ordered In0.5Al0.5Se0.5Te0.5 (P3m1, trigonal); rev-vdW-DF2 (remark: doubtful); unit-cell parameter c 17.12 Å
TaSi3C4 (Cm, monoclinic); r2SCAN; atomic volume 11 Å³/atom
Li3Co2VO6 (C2/m, monoclinic), uniaxially strained by -1% along [010]; PBEsol; highest spin magnetic moment among all atomic sites 1.504 μB; strain energy 0.860 meV atom⁻¹; uniaxial tensile stress (negative in compression) -3.108 GPa
LiCaHSnO4 (P21, monoclinic); rSCAN; m_e* 0.47 m₀